[HSE06 hybrid DFT] Cr3FeMn2O8 (space group R-3m, no. 166): theoretical least direct gap = 3.05 eV
[GW (G0W0 from r2SCAN)] Ba4SbAsO (space group I4mm, no. 107): theoretical least direct gap = 1.54 eV, quasiparticle weight at valence top = 0.76, quasiparticle weight at conduction bottom = 0.78, theoretical band gap with spin-orbit coupling = 1.41 eV, theoretical least direct gap with spin-orbit coupling = 1.41 eV